Calculated properties

At the r2SCAN with semicore states level, an O atom (bonded to 1 Ga and 3 Zn at 1.90 to 2.04 Å) in amorphous oxide with a metal composition of In:Ga:Zn = 5:1:6 (defect-free quenched configuration #5) (remark: such values missed their lab check; a learned potential made the glass) shows an electric quadrupole coupling constant C_Q of the O-17 nucleus of -2.51 MHz. According to HSE06-D3(BJ)//r2SCAN+rVV10, the etch step (*C)3Si• + HCl(g) → (*C)3SiCl + H(g) (the dangling bond taking Cl from HCl) on H-terminated 4H-SiC(0001) (one H per surface Si atom) (simulation cell of 0.98 nm²) (remark: this method missed its lab check on barriers; on the hexagonally stacked one of this polytype's two terraces; semilocal DFT tends to lower or remove radicals' barriers) has an E(TS) − E(adsorbed reactants) of 0.38 eV, a ΔE‡ measured from the separated reactants of 0.21 eV, an energy barrier for the back reaction from the adsorbed product complex of 0.63 eV and an effective barrier (largest energy rise from an earlier to a later state along the pathway, including desorption) of 0.38 eV. At the dielectric-dependent r2SCAN hybrid on r2SCAN geometries level, Ag_i at the S-terminated core of the 30° Shockley partial in ZnS (F-43m, cubic) (Burgers vector 1/6⟨112⟩, line along ⟨110⟩, glide plane (111), core structure: glide set, unreconstructed, one defect per 15.2 Å of line) (remark: the same calculation in r2SCAN missed its lab check in Si; includes the potential of a charged line, which depends on the cell) shows a binding energy to the dislocation in charge state +1 (positive = attractive) of 2.22 eV. According to r2SCAN meta-GGA, an added Mg atom in a-Y2O3 (total charge +2, EF halfway between the band edges, sample mean over cells with the metal at each cell's lowest-energy site) (remark: not checked against measurements; a learned potential made the glass) has a solution energy relative to bulk Mg of -2.82 eV and a solution energy relative to a free Mg atom of -4.53 eV. At the HSE06 hybrid DFT level, near-interface V_Ge in a SiO2/Si0.75Ge0.25(110) stack (Si0.75Ge0.25 strained to the Si lattice) (depth in Si0.75Ge0.25 = 6.5 Å relative to interface 2, first-shell neighbours 1×Ge, 3×Si) (remark: one site in one model; includes a wider rearrangement of the stack; this method missed its lab check) shows an ε(-1/-2) − E_VBM, a-SiO2 of 4.64 eV and an E_CBM(a-SiO2) − ε(-1/-2) of 2.84 eV. At the PBE0-D3(BJ) on r2SCAN+rVV10 geometries level, one triplet O2 molecule in amorphous Ta2O5 (remark: not checked against measurements; a learned potential made the glass; the search can miss sites where the gas takes an electron or reacts; in some cells the barrier is only a lower bound for its path, or one of the path's saddles is unconfirmed, so the barrier may be too low, or a lower path may be missing, or the gas only turns or shifts at the saddle, or the top is approximate, as no saddle converged) shows a median permeation activation energy EP (5 cells, maximum along the most favorable pathway through the glass, measured from the free gas) of 2.43 eV and a median diffusion barrier over 5 cells (highest point on the lowest-barrier path through the glass, relative to the lowest-energy site) of 2.23 eV. According to r2SCAN meta-GGA, scandium diffusion by exchange with a vacancy in Hf (P63/mmc, hexagonal) (substitutional on the Hf site, paired with V_Hf) (remark: not checked against measurements) has a migration energy for three-dimensional diffusion of 1.09 eV, a peak energy of the highest impurity–vacancy exchange step, measured from the most strongly bound impurity–vacancy pair of 0.84 eV and an Eb(solute–vacancy), with Eb > 0 for attraction of 0.01 eV. At the B3LYP-D4/C-PCM level, the aqueous cleavage of the Hf-O bond of Hf(OH)3-OHf(OH)3 (a cluster model of HfO2) by OH⁻ (4 further explicit waters, etchant at 1 mol/L, hydrolysis) (remark: this method missed its lab check; the metal has fewer neighbors than in many solids, so may react far more easily than its film; the metal may hold too few waters; ωB97M-V's barriers on metals are below measured ones; forms with a further bridge, which can be much lower, were left out) shows a rise in G at 25 °C evaluated between the same two points as the ωB97M-V barrier of 60.0 kJ/mol. At the r2SCAN+rVV10//rev-vdW-DF2 level, CH3CH2OH(ads) → CH3CH2O(ads) + H(ads) on Ru(0001) at a C2H5 precoverage of 4.9 nm⁻² (in-plane cell area 1.02 nm²) (remark: not checked against measurements; the layer has a lower arrangement that the search missed; the search may have missed a lower arrangement of the layer) shows a ΔEr (each adsorbed species calculated separately) of -0.54 eV. At the r2SCAN+rVV10 level, a short-circuited LaNiO3(001)/wurtzite GaN(0001)/LaNiO3(001) capacitor with NiO2-terminated electrodes (8 cation planes, cubic perovskite LaNiO3 electrodes strained to the film, single domain) (remark: not checked against measurements) shows an average out-of-plane polar displacement of cations relative to anions in the bulk of 0.64 angstrom. At the HSE06 hybrid DFT level, Hf on La's site next to Zr on La's site in hexagonal La2O3 (P-3m1) (charge +1, spin 1/2, about Cs symmetry, nucleus: O with 1 Zr at 2.07 Å and 3 La at 2.40 to 2.44 Å, 2.07 Å from the atom with the most spin, mean of 2 alike) (remark: this charge is never the stable one) shows an isotropic hyperfine parameter a for ¹⁷O of -3.09 MHz, a ¹⁷O anisotropic HFCC A_aniso (A∥ = A_iso + 2A_aniso) of -4.61 MHz, an atomic spin population (Voronoi partitioning) of 0.069 electrons and a Np↑ − Np↓ in the atom's PAW sphere of 0.017 electrons. According to r2SCAN on r2SCAN+rVV10 geometries, the reaction Al-O + H2 → Al-H + H-O of one molecule with one Al-O bond in vitreous LaAlO3 (at a representative 1.78 Å Al–O bond, with the attacked Al coordinated by 4 O, and the leaving O by 2 Al and 1 La at 114° and 122° to that bond) (remark: barely checked against measurements; a learned potential made the glass; other bonds change too; probably about 0.2 eV too low, to judge by coupled cluster on molecules; the search is unsure in glasses with a metal) has an ETS (vs. free gas + empty glass) of 2.26 eV. At the ωB97M-V//r2SCAN+rVV10 level, the ligand transfer F* + SiCl(CH3)3 → Cl* + SiF(CH3)3, which hands Cl to a top Zr atom (originally bonded to 6 F) on (100) crystal plane of beta-phase ZrF4, as a surface (surface area of 1.54 nm² per cell) (remark: not checked against measurements) shows an energy of the most strongly bound state found relative to the separated reactants of -1.37 eV and an E(separated products) − E(most strongly bound state found) of 1.26 eV. At the PBEsol on r2SCAN geometries level, one impact of a neutral 25 eV Cl atom on Si(100)-(2×1):F with one F per dimer Si atom (straight down the normal, aimed 1.31 Å off the Si atom sitting 2.5 Å below the top and 0.63 Å off the Si atom sitting 3.9 Å below the top, slab at 0 K) (remark: not checked against measurements; not converged with the k-mesh; one trajectory, not a mean) shows a ΔE_final of the relaxed Cl-holding slab and everything that left it, at rest, relative to the untouched slab plus free Cl of 2.01 eV. At the PBEsol on HSE06 geometries level, Hf on Al's site next to Y on Al's site in wurtzite AlN (P63mc) (charge 0, spin 1/2, about C1 symmetry, nucleus: Al with 4 N at 1.87 to 1.89 Å, 3.18 Å from the atom with the most spin) (remark: the isotropic part lacks core polarization) shows a ²⁷Al isotropic hyperfine coupling constant of 27.8 MHz and a ²⁷Al dipolar hyperfine coupling b (A∥ = a_iso + 2b) of 0.84 MHz. According to r2SCAN meta-GGA, Mo2C (Pbcn, orthorhombic) (ζ-Fe2N type, a < c < b, shear system (100)[001] with the other five stress components relaxed) has a ΔV/V0 at shear strain γ = 1.4% of 0.0 %, a ΔV/V0 at shear strain γ = 3.5% of 0.1 %, a ΔV/V0 at shear strain γ = 7% of 0.2 %, a ΔV/V0 at shear strain γ = 10.5% of 0.5 %, a ΔV/V0 at shear strain γ = 14% of 0.8 % and a ΔV/V0 at shear strain γ = 15.8% of 1.0 %. According to r2SCAN ΔSCF, an O atom (of a hydroxyl; neighbours Ga at 1.93 Å (which has 5 O), Ga at 1.94 Å (4 O); H at 0.970 Å; 0.97 Å from the defect) at interstitial H (charge +1; as a hydroxyl; nearest metals Ga at 2.5 Å, Ga at 2.5 Å, Zn at 2.9 Å, In at 3.0 Å and In at 3.9 Å) in amorphous In-Ga-Zn oxide (In:Ga:Zn = 1:2:1) (remark: a learned potential made the glass; without the cell's charged background, about 0.2 eV higher per unit of positive charge) has an O 1s XPS binding energy shift vs. the mean over O atoms in the defect-free film of 2.12 eV. At the r2SCAN meta-GGA level, Mg on Be's site next to a vacancy of Be in wurtzite BeO (P63mc) (in the lowest form on its migration path) (remark: a rival form or path lies close; not checked against measurements) shows a relaxation volume at charge -2, Fermi level at the top of the valence band of 13.7 Å³ and a relaxation volume of the defect with charge -2, electron chemical potential at the CBM of -2.1 Å³. At the r2SCAN meta-GGA level, missing O atom near the interface of amorphous Al2O3 with amorphous SiO2 (1.2 Å into the amorphous Al2O3 from interface 2, total charge +1, reaction: H in the O vacancy → the vacancy + H on a nearby anion) (remark: one path at one site in one model; may include a change elsewhere in the stack; more than one step, with one saddle converged; not checked against measurements) shows a forward barrier height of 2.63 eV and a backward barrier of 1.19 eV. According to DD-PBE0 on HSE06 geometries, Sr on Hf's site next to a vacancy of O in HfO2 (Pca21) (charge +1, spin 1/2, on the O site with 3 Hf at a mean 2.10 Å, about C1 symmetry, nucleus: Sr with 7 O at 2.30 to 2.72 Å, part of the defect, 2.67 Å from the atom with the most spin) (remark: this charge is never the stable one; the electron may be partly the host's own; the isotropic part lacks core polarization) has an isotropic HFC of ⁸⁷Sr of -1.54 MHz and an axial part (A∥ − A_iso)/2 of the ⁸⁷Sr hyperfine interaction of -1.63 MHz. According to rev-vdW-DF2, dissociation of adsorbed HI into H and I on the mixed Ni/Si-terminated (111) surface of NiSi at a precoverage of 6.0 I per nm² (in-plane cell area 1.16 nm²) (remark: not checked against measurements; an adsorbed state may be short-lived; the surface itself rearranges; the layer rearranges into a higher form than its reference, and a lower one may exist) has a ΔEr (each adsorbed species calculated separately) of -0.38 eV. According to r2SCAN molecular dynamics, one impact of a neutral 25 eV Kr atom on monolayer of MoS2 (incident along the normal, on a line that passes 1.44 Å from S at the top and 1.89 Å from S at the top, slab at 0 K, at the moment of the greatest force on the projectile) (remark: one trajectory, not a mean) has a force acting on the projectile of 14.9 eV/Å, a projectile–nearest S distance of 2.07 angstrom, an instantaneous penetration depth of the projectile from the topmost host atom (negative above it) of -0.97 angstrom and an instantaneous projectile kinetic energy of 12.89 eV. According to HSE06 on r2SCAN geometries, an In atom (bonded to 6 O; 3.90 Å from the defect) at an O vacancy holding two H (charge 0; as two H on metals; the missing O was bonded to 1 In, 2 Ga and 1 Zn; nearest metals Ga at 1.7 Å, Zn at 1.8 Å, In at 2.2 Å, Ga at 3.1 Å and In at 3.7 Å) in amorphous In-Ga-Zn oxide (In:Ga:Zn = 2:1:1) (remark: such values missed their lab check, which had only other elements; a learned potential made the glass) has an indium-115 quadrupolar coupling C_Q of -114 MHz. At the r2SCAN meta-GGA level, the (V_Te + V_Te) complex in ZnTe (F-43m, cubic) (most stable geometry for each charge state) (remark: the pair may not be bound; one charge would lose its carrier to a band; not checked against measurements) shows a (2+/4+) charge transition level above the VBM of -0.13 eV, a ∂(ε(+4/+2) − E_VBM)/∂P of -153 meV/GPa and a shift per unit pressure of the (+4/+2) trap depth measured from the conduction band edge, EC − ET of 254 meV/GPa. According to RPBE//r2SCAN+rVV10, the reaction AlEt3 → AlEt2* + Et* (dissociative adsorption) on bare TiN(100) (1.16 nm² cell) (remark: not checked against measurements) has an E_ads before reaction (negative = bound) of -0.06 eV, a reaction energy relative to the separated reactants of 1.12 eV and a reaction energy ΔE, separated reactants → product, at the most favorable site found of 0.70 eV. According to r2SCAN+rVV10 on rev-vdW-DF2 geometries, an ordered monolayer of the alkyne C20H38 (R-C≡CH → RCC* + ½ H2, R = octadecyl) on bare Pt(111) (5 molecules per nm², 1 per cell) (remark: not checked against measurements) has an average reaction energy per adsorbate (uncoated surface and gas as reference, negative = favourable) of -2.99 eV and a substrate work function before coating of 5.84 eV. According to binary-encounter-Bethe (BEB) theory on G0W0 levels//ωB97X-D3(BJ), gaseous Si(NMe2)(OMe)2 (name: (dimethylamido)dimethoxosilicon) (remark: not checked against measurements) has an incident electron energy at maximum ionization cross section of 76 eV. According to rev-vdW-DF2, C diffusion along the coherent interface of Cu(111) with two sheets of h-BN (1:1 surface unit cells, twist angle 0°, in-plane strain in BN of 0.7% and 0.7%) (remark: the same calculation in r2SCAN missed its lab check; an idealized interface) has an energy difference between substitutional C and the most stable state of C there of 0.70 eV and an interstitial carbon energy relative to the most stable carbon state there of 0.00 eV. At the rev-vdW-DF2 level, atomic Si on the Rh(110) surface (1.6 Si atoms/nm², most stable site) shows a height h of Si above the top atoms of the bare surface of 1.01 angstrom, a nearest-neighbor Si–Rh distance of 2.33 angstrom and a q_Bader(Si) of 0.58 e. According to transition-state theory on PBEsol with r2SCAN+rVV10's prefactor, a single Sn atom adsorbed at the B step edge (triangular microfacet) of Au(111) (remark: the same calculation in r2SCAN+rVV10 missed its lab check on barriers; the prefactor is assumed, and may be tenfold off) has an exchange rate per path for step descent at 25 °C of 1.6e+10 s⁻¹ and an exchange rate per path for step descent at 100 °C of 4.2e+10 s⁻¹. According to r2SCAN molecular dynamics, one impact of a neutral 25 eV H atom on amorphous SiO2 with 4.1 Si-CH3 per nm² (incident along the normal, aimed at a point 0.1 Å from the highest Si atom, on a line that passes 1.28 Å from H 1.7 Å above the top and 1.40 Å from C 0.8 Å above the top, slab at 0 K) (remark: the pseudopotentials make the closest collision's repulsion too low; one trajectory, not a mean; a learned potential made the glass) has a H projectile depth at deepest penetration (from the topmost host atom, positive downward) of -0.25 angstrom, a minimum projectile–C separation during the impact of 1.45 angstrom, a minimum projectile–H separation during the impact of 1.29 angstrom, a minimum projectile–O separation during the impact of 1.36 angstrom, a minimum projectile–Si separation during the impact of 0.71 angstrom and a highest single-atom oxygen recoil energy in the target of 1.08 eV. According to LAK ΔSCF on r2SCAN geometries, an In atom (with a share of the trapped electrons; neighbours O at 2.12, 2.14, 2.17, 2.23 and 2.24 Å; nearest metal In at 2.95 Å; 2.17 Å from the defect) at an O vacancy with one H 2.6 Å away (charge -1; as H on metal; the missing O was bonded to 3 In; the metals nearest to the vacant site are In at 1.6 Å, In at 2.2 Å, In at 2.5 Å, In at 2.8 Å and Ga at 3.0 Å) in amorphous ternary oxide containing indium and gallium in a mole ratio of 3 to 1 (remark: not checked against measurements; a learned potential made the glass; it may ionize in a larger cell; metals trap two of the electrons, and in HSE06 such forms are almost never as stable as charge +1; without the cell's charged background, about 0.2 eV higher per unit of positive charge) has an In 3d XPS binding energy shift vs. the mean over In atoms in the defect-free film of -0.44 eV.